| Formula | Space group | System | Functional | Remark | Result |
|---|---|---|---|---|---|
| LiNbO3-type ZnTiO3 | - | calcium substitutional on zinc, 1/8 substitution | hybrid DFT (HSE06) | doubtful: it includes the strain energy of another functional's geometry | substitution energy -3.22 eV |
| Zr3CoSi3 | #12 | neutral zirconium vacancy (10-fold site), supercell size: 42 atoms, reference: pure elements | PET-OMAD-S (machine-learned potential) | - | formation energy 3.70 eV |
| BaPd5Ga2 | #71 | (0 1 0) surface plane, 10.6 Å thick layer | WC | doubtful: it includes the strain energy of another functional's geometry | surface energy 1.30 J/m² |
| KBiSeTe | #160 | (11-20) surface plane, 8.7 Å thick layer | HISS+SOC | - | electron affinity 3.23 eV |
| BaOsF6 | #148 | (11-20) surface plane, 7.5 Å thick layer | HISS | - | magnetic moment 0.25 μB per atom |
| CaLaPTe | #160 | (11-20) surface plane, 19.5 Å thick layer | hybrid DFT (HSE06) | - | computed band gap 1.27 eV |
| Gd2CoAl4Ge2 | #139 | - | PET-OMat-S (machine-learned potential) | - | formation energy -0.65 eV per atom |
| NpAl4 | #74 | - | PBEsol+SOC | not the ground state | computed band gap 0.00 eV |
| ZrPd5As | #123 | neutral arsenic-on-palladium antisite (11-fold site), 28-atom host supercell | hybrid DFT (HSE06) | - | density of states within about 0.4 eV of the Fermi level 0.335 states/eV per atom |
| Pb2CdTe3 | #71 | - | PET-MAD-S 1.6 (machine-learned potential) | - | shear modulus (Hill average) 18.20 GPa; Young's modulus (Hill average) 47.54 GPa; Poisson's ratio (Hill average) 0.306; longitudinal speed of sound in a polycrystal 2.909 km/s; transverse speed of sound in a polycrystal 1.538 km/s; elastic Debye temperature 160.1 K |
| CaV2O6 | C2/m | Ti substituting for V, 1 in 6 | WC | doubtful: it includes the strain energy of another functional's geometry | substitution energy 0.67 eV |
| ScNi4Ga | F-43m | neutral Ga vacancy, 24-atom cell | DFT (r2SCAN) | - | density of states within about 0.4 eV of the Fermi level 0.752 states/eV per atom |
| Fe2Pd8Ag | #12 | (1 0 0) surface plane, 19.8 Å thick layer | DFT (PBEsol) | - | magnetic moment 0.81 μB per atom |
| CrRh2 | #63 | (0 1 0) surface plane, 20.5 Å thick layer | DFT-LDA | - | density of states within about 0.2 eV of the Fermi level 1.140 states/eV per atom |
| Y2NiAs2 | P63/mmc | (11-20) surface, 4.0 Å film | hybrid DFT (HSE06) | doubtful: it includes the strain energy of another functional's geometry | surface energy 1.23 J/m² |
| K2NaSbO4 | #82 | (1 0 0) surface plane, 6.1 Å thick layer | HISS+SOC | - | electron affinity 2.27 eV |
| W6PCl17 | #44 | neutral tungsten vacancy (8-fold site), supercell size: 24 atoms, reference: pure elements | HSE06+D3(BJ) | doubtful: it includes the strain energy of another functional's geometry | formation energy 2.56 eV |
| AgCu6 | #139 | lithium substitutional on silver, 1/5 substitution | r²SCAN+SOC | - | density of states within about 0.4 eV of the Fermi level 0.274 states/eV per atom |
| Ba2MgAl3Ge4 | #115 | neutral germanium vacancy (site 2 of 3), supercell size: 30 atoms, reference: pure elements | DFT-LDA | doubtful: it includes the strain energy of another functional's geometry | formation energy 1.04 eV |
| Cd2ZnS3 | P63mc | (10-10) surface, 3.5 Å film | DFT (r2SCAN) | - | surface energy 0.33 J/m² |
| HfZrVS6 | #146 | - | vdW-DF-C09 | - | density of states within about 0.4 eV of the Fermi level 0.432 states/eV per atom; spin polarisation near the Fermi level 82.46 %; largest spin moment on one atom 1.020 μB |
| Sc5Se4 | I4/m | Te substituting for Se, 1 in 12 | PET-OMAD-S (machine-learned potential) | - | substitution energy 0.91 eV |
| IrCoNiAl3 | #38 | neutral aluminum vacancy (next to 6 Al, 2 Co, 2 Ir and 4 Ni), supercell size: 24 atoms, reference: pure elements | r²SCAN+rVV10 | doubtful: it includes the strain energy of another functional's geometry | formation energy 3.14 eV |
| In5P3Sb2 | #5 | (1 0 0) surface plane, 4.8 Å thick layer | DFT (PBEsol) | - | surface energy 0.76 J/m² |
| Ba3CaTe4 | #65 | neutral oxygen in an interstitial position, 32-atom host supercell | HISS | - | computed widest gap near the Fermi level 2.558 eV; computed gap between filled and empty levels 2.558 eV |
| Mg4NbSbAs6 | Cm | - | sX-LDA | - | computed band gap 0.28 eV |
| Pb2CdSeTe2 | #12 | (1 1 0) surface plane, 4.2 Å thick layer | TM | - | ionization energy 4.85 eV |
| MoCoNi2Si5 | #44 | - | DFT (PBEsol) | - | density of states within about 0.2 eV of the Fermi level 0.546 states/eV per atom |
| Ni3PdAu2Zn2 | #69 | - | DFT (PBEsol) | - | density of states within about 0.4 eV of the Fermi level 0.994 states/eV per atom; spin polarisation near the Fermi level -27.16 %; shear modulus (Hill average) 60.85 GPa; Young's modulus (Hill average) 164.2 GPa; highest zone-centre vibration of the computed cell 255.0 cm⁻¹; largest spin moment on one atom 0.302 μB |
| SnSi15 | #156 | neutral silicon vacancy (site 9 of 15), 64-atom host supercell | hybrid DFT (HSE06) | - | density of states within about 0.4 eV of the Fermi level 0.065 states/eV per atom |
| Ir5CoAl4 | - | (110)-oriented slab, ca. 8 Å thick, outermost cobalt exchanged for nickel | DFT (r2SCAN) | - | work function 5.05 eV |
| MnAu3 | #139 | - | PET-OMat-S (machine-learned potential) | - | volume 17.2 Å³ per atom |